Compound  Space group  Method  Result
disodium dithionate (Na2S2O6)  P-31m  DFT-HSE06  calculated minimum vertical gap between the valence and conduction bands 6.53 eV; calculated Eg (with SOC) 6.53 eV
CsUOsO6  Imma  DFT-HSE06  calculated minimum vertical gap between the valence and conduction bands 1.72 eV
ScCrCl6  C2  DFT-HSE06  calculated minimum vertical gap between the valence and conduction bands 4.14 eV
K3NaPt2O6  C2/m  DFT-HSE06  calculated minimum vertical gap between the valence and conduction bands 3.24 eV; calculated Eg (with SOC) 3.09 eV; calculated minimum direct band gap with spin-orbit coupling 3.25 eV
Sr2BiIrO6  R-3  DFT-HSE06  calculated minimum vertical gap between the valence and conduction bands 1.34 eV
KCeCuCl6  C2/c  DFT-HSE06  calculated minimum vertical gap between the valence and conduction bands 1.31 eV
Ac2PuO6  Pnnm  DFT-r2SCAN  calculated minimum vertical gap between the valence and conduction bands 0.91 eV; calculated Eg (with SOC) 0.84 eV
K2VPN4  I-4  DFT-HSE06  calculated minimum vertical gap between the valence and conduction bands 2.67 eV; calculated Eg (with SOC) 2.48 eV
Cs2Li2NpTe4  C2/m  DFT-HSE06  calculated minimum vertical gap between the valence and conduction bands 1.48 eV
BaP2  Pc  r²SCAN+rVV10  calculated minimum vertical gap between the valence and conduction bands 0.72 eV
HfVBr6  P-31m  DFT-HSE06  calculated minimum vertical gap between the valence and conduction bands 2.89 eV; calculated Eg (with SOC) 2.84 eV
LiBa2AuSb2  P-6m2  DFT-HSE06  calculated minimum vertical gap between the valence and conduction bands 0.12 eV; calculated Eg (with SOC) 0.00 eV
LiBe2AlS4  I-42m  DFT-r2SCAN  calculated minimum vertical gap between the valence and conduction bands 3.70 eV
CuCoAs2O7  P1  DFT-HSE06  calculated minimum vertical gap between the valence and conduction bands 2.72 eV
Rb3YU2Se6  C2/m  DFT-HSE06  calculated minimum vertical gap between the valence and conduction bands 1.26 eV
Li3Mg2RhO6  C2/m  DFT-HSE06  calculated minimum vertical gap between the valence and conduction bands 1.54 eV